Simulation summary

Calculations on NbNiSi4V2 (Pmm2) with PBEsol yield a volume of 13.1 Å³/atom.

Calculations on CdZnS2 (P3m1) (+1% biaxial strain in the (10-10) plane) with PBEsol yield a hole mass (harmonic mean over directions) of 0.425 m_e, an energy relative to the unstrained cell of 1.285 meV/atom and a mean in-plane stress, positive in tension of 1.075 GPa.

Calculations on CuZn2GaS4 (I-42m) (-0.75% uniaxial strain along [001]) with PBEsol (remark: doubtful) yield a static dielectric constant of 9.8.

Calculations on InGa2AlO6 (R3) (+0.5% uniaxial strain along [1-100]) with HSE06@PBE yield a calculated smallest direct gap of 4.530 eV.

With HSE06@PBE, we obtain for O6PbSnSrZr (F-43m) (at the lattice parameters of BaSrZrSnO6) a calculated smallest direct gap of 4.700 eV.

With PBE+D3(BJ), we obtain for Mo2Se8TaW (Pmm2) (ε_biax = +2.25% in the (010) plane) a density of states within about 0.4 eV of the Fermi level of 0.249 states/eV per atom, an energy relative to the unstrained cell of 13.06 meV/atom and a mean in-plane stress, positive in tension of 4.562 GPa.

With r2SCAN, we obtain for ordered CdSe0.25Te0.75 (P3m1) (ε_biax = +1% in the (0001) plane) a lattice constant a of 4.607 Å, a lattice constant c of 14.81 Å, a density of 5.559 g/cm³, a mean distance to the nearest neighbour of 2.780 Å, a shortest distance from Se to its first shell of neighbours of 2.666 Å and a longest distance from Se to its first shell of neighbours of 2.751 Å.

Calculations on FeCo9 (P-6m2) with MEAM (force field) yield a lowest optical phonon at the zone centre (negative if imaginary) of 45.01 cm⁻¹.

With r2SCAN, we obtain for Al2InN4Sc (P-42m) a mean electron effective mass of 0.28 m_e.

Calculations on C8Si7Zr (P3m1) with PET-OMat-S (machine-learned potential) yield an elastic constant C11 of 411.3 GPa, an elastic constant C12 of 96.51 GPa, an elastic constant C13 of 54.45 GPa, an elastic constant C33 of 474.6 GPa and an elastic constant C44 of -148.7 GPa.

Calculations on an atomically thin sheet of Cl2InTe2Y (+4.8% in-plane biaxial strain) with PBE yield a calculated smallest direct gap of 1.861 eV.

Calculations on O2V (I4_1/a) (at the lattice parameters of NbO2) with HSEsol yield a largest spin moment on one atom of 0.815 μB.

With PBE, we obtain for PbSi4C3Ge2 (P3m1) (remark: doubtful) a density of states within about 0.2 eV of the Fermi level of 0.210 states/eV per atom.

With PBE, we obtain for Rb7VPAs3 (Pmn21) a formation energy of -0.35 eV/atom.

With PET-OMat-S (machine-learned potential), we obtain for CrWB2 (Amm2) (+2.4% biaxial strain in the (100) plane) an energy relative to the unstrained cell of 17.79 meV/atom and a mean in-plane stress, positive in tension of 12.34 GPa.

With MACE-MPA-0 (machine-learned potential), we obtain for PdAu (Pm-3m) (on the lattice of PdCu) an elastic constant C11 of 385.9 GPa, an elastic constant C12 of 435.3 GPa and an elastic constant C44 of 196.4 GPa.

With PBEsol, we obtain for Ba2F12TaY (C222) (-2% uniaxial strain parallel to [010]) (remark: doubtful: the differences between the cells may be largely numerical noise or rounding) a mean electron effective mass of 6.29 m_e.

Calculations on Ga2La (P6/mmm) (at the lattice parameters of LaCu2) with PBE (remark: without LO-TO splitting) yield a highest zone-center phonon frequency of 254 cm-1.

Calculations on CaO6SrTi2 (P4mm) with r2SCAN yield a mean electron effective mass of 0.64 m_e.

Calculations on BiSbTe3 (Pmc2_1) with PBE+D3(BJ) yield a formation energy of -0.13 eV/atom.

Calculations on CrO4Ti (Pmn2_1) (under +1.5% shear between [010] and [001]) with HSE06 yield a net magnetic moment of 0.33 μB/atom.

Calculations on GdLaPd4 (F-43m) with PET-OMat-S (machine-learned potential) yield a formation energy of -0.80 eV/atom.

With HSE06@PBE, we obtain for ordered ZnSe0.25Te0.75 (I-42m) a calculated smallest direct gap of 2.011 eV.

With r2SCAN, we obtain for CdGeSc (P6_3mc) (at the lattice parameters of ScAuGe) a mean distance to the nearest neighbour of 2.656 Å and a mean distance from the Cd site to its 7 nearest neighbours of 2.795 Å.

Calculations on ordered Mg0.5Hg0.5S (R3m) (uniaxial ε_[11-20] = -2.4%, ε⊥ = 0) with HSE06@PBE yield a calculated smallest direct gap of 1.794 eV.

With RPBE, we obtain for ordered Hf0.5Zr0.5C (Imma) (remark: doubtful: it includes the strain energy of another functional's geometry) an energy relative to the R-3m order of -0.022 meV/atom.

With PBE, we obtain for BiO4Ta (Cmc2_1) a hole mass (harmonic mean over directions) of 1.445 m_e.

Calculations on In2GaSb3 (P-3m1) with r2SCAN yield a lattice constant a of 4.218 Å, a lattice constant c of 10.38 Å, a density of 6.903 g/cm³ and a mean distance to the nearest neighbour of 2.956 Å.

Calculations on CdS3Se3Zn5 (Cm) (ε_biax = -1% in the (001) plane) with PBEsol yield a hole mass (harmonic mean over directions) of 0.323 m_e, an energy relative to the unstrained cell of 1.543 meV/atom and a mean in-plane stress, positive in tension of -1.023 GPa.

With r2SCAN, we obtain for an atomically thin sheet of PbSe (at the lattice parameters of SnSe) an electron affinity of 2.82 eV.

With PBEsol, we obtain for an atomically thin sheet of ordered W0.5Mo0.5Se2 (+2% in-plane biaxial strain) an ionization energy of 5.34 eV.

With PET-OMat-S (machine-learned potential), we obtain for an atomically thin sheet of SSeSn (+2% in-plane biaxial strain) an energy relative to the unstrained cell of 7.534 meV/atom and a mean in-plane stress, positive in tension of 1.392 N/m.